Computed values

With transition-state theory on r2SCAN+rVV10, we obtain for one adsorbed H atom on the bare (100) surface of ZrN (remark: this method missed its lab check on barriers; the program warned about an electronic state) a Γ_hop per path in the easiest direction at 25 °C of 1.1e+08 s⁻¹, a Γ_hop per path in the easiest direction at 100 °C of 1.1e+09 s⁻¹, a Γ_hop per path in the easiest direction at 250 °C of 1.4e+10 s⁻¹ and a Γ_hop per path in the easiest direction at 400 °C of 5.6e+10 s⁻¹.
Calculations on (Be, Hf)-codoped w-GaN with Be on 8.33% and Hf on 8.33% of cation sites (stress-free, Ga₄₀Be₄Hf₄N₄₈ SQS supercell, one configuration) with r²SCAN (remark: not checked against measurements) yield an ε_⊥^S (static, E ⊥ c) of 10.24 and a static dielectric tensor component ε_33 at fixed strain of 11.99.
Calculations on migration of the iron interstitial in Ti₃SiC₂ (titanium carbosilicide) (P6₃/mmc) with r²SCAN yield a Bader charge on Fe at the saddle point of -0.85 e, a transition-state iron magnetic moment of 1.88 μB, a saddle-point relaxation volume of 10.2 Å3, a shortest Fe–Si separation in the transition-state geometry of 2.18 Å and a shortest Fe–Ti separation in the transition-state geometry of 2.51 Å.
Calculations on migration of the molybdenum interstitial in ZrC (zirconium(IV) carbide) (Fm3̄m) with r²SCAN yield a Bader charge on Mo at the saddle point of 0.80 e, a transition-state molybdenum magnetic moment of 0 μB, a saddle-point relaxation volume of 26.0 Å3, a shortest Mo–C separation in the transition-state geometry of 1.95 Å and a shortest Mo–Zr separation in the transition-state geometry of 2.21 Å.
Calculations on the band of the Si-O stretch of OH bonded to Hf and Si (mixed with the torsion of OH bonded to Si; 2 modes per cell) at the reacting site before the step O-H* + O-Hf(OH)3* → (O)2Hf(OH)2* + H2O (earlier: HfCl4 binds at O-H and loses Cl as HCl, then H2O replaces the grafted group's Cl with OH, releasing HCl (three times)) on a-SiO₂ surface at a coverage of 4.1 OH/nm² (1.5 nm² supercell) with r2SCAN+rVV10 (remark: such values missed their lab check in r2SCAN+rVV10; one small patch, and a learned potential made the glass) yield a min. harmonic freq. in the band of 895 1/cm, a harmonic wavenumber of the highest mode in the band of 919 1/cm, a harmonic wavenumber for polarization perpendicular to the surface of 895 1/cm and a harmonic frequency for in-plane polarization of 915 1/cm.
Calculations on an O atom (bonded to 3 In at 2.04 to 2.13 Å) in amorphous In2O3 (defect-free, quenched sample 7) with r²SCAN (remark: such values missed their lab check; a learned potential made the glass) yield a ¹⁷O quadrupolar coupling constant C_Q of 5.15 MHz and an asymmetry η_Q of the quadrupole coupling tensor of 0.65.
Calculations on gaseous TiCl4(thf) (name: tetrachloro(tetrahydrofuran)titanium) with ωB97X-D3(BJ) yield a Hirshfeld charge q(Ti) of 0.39 e, a least positive chlorine partial atomic charge (Hirshfeld) of -0.17 e, a most positive stockholder (Hirshfeld) charge of any Cl atom of -0.15 e and a Hirshfeld partial charge on the C4H8O ligand of 0.23 e.
With LDA, we obtain for polar Pca2₁ HfO₂ with cation-site fractions of 6.25% La and 6.25% Ta ((001) film, equibiaxial strain -2%, one SQS realization (Hf₂₈La₂Ta₂O₆₄), lowest unconstrained path found for polarization switching in 32 f.u.) (remark: not checked against measurements) a ΔE_sw (switching barrier) of 33.8 meV per formula unit.
Calculations on NHNH* → 2 NH* on Pt(111) with rev-vdW-DF2 yield a length of the breaking N-N bond at the TS of 1.88 Å, a transition-state imaginary-mode wavenumber with immobile slab atoms, sign dropped of 509 1/cm, a transition-state net Bader charge of the adsorbate of -0.58 e and a ΔE_ZPE‡ for the forward reaction of -0.10 eV.
With harmonic transition-state theory on RPBE//rev-vdW-DF2, we obtain for the decomposition of *RhCl(CO)₂ to *RhCl(CO) and *CO on CH₃-modified Rh(111) (CH₃ coverage 6.0 nm⁻²) (1.01 nm² surface supercell) (remark: the barrier may be too high, as the path starts above the reactants' lowest state; the layer rearranges into a higher form than its reference, and a lower one may exist; the search may have missed a lower arrangement of the layer; any barrier to entering the layer is left out; may be too fast, as any rise to the separated fragments isn't counted) a log10(s_r) at 300 °C, with s_r the reactive sticking coefficient without blocking by the layer of -2.7.
With transition-state theory on RPBE//r2SCAN+rVV10, we obtain for the ligand transfer F* + AlCl(CH3)2 → Cl* + AlF(CH3)2, which hands Cl to a top La atom (originally bonded to 9 F; already with 2 Cl in place of as many F) on (0001) LaF₃ surface (surface unit cell of 1.33 nm²) (remark: r2SCAN+rVV10 missed its lab check on barriers; a higher saddle may lie on the way; a lower path may exist; the saddle may be that of another motion) a log10 of the rate constant (s⁻¹) from the adsorbed state at 150 °C of 6.9, a log10 of the rate constant (s⁻¹) from the adsorbed state at 250 °C of 8.0 and a log10 of the rate constant (s⁻¹) from the adsorbed state at 350 °C of 8.8.
With r²SCAN, we obtain for an arsenic–nitrogen defect pair (As_N–Nᵢ) in wurtzite gallium mononitride (P6₃mc) (total magnetic moment 1 μB for q = 0 and 0 μB for q = -1) (remark: the pair isn't bound at some charges) a mass-weighted displacement ΔQ between charge states 0 and -1 of 2.50 amu^½ Å and a largest atom displacement on changing charge state, 0/-1 of 0.21 Å.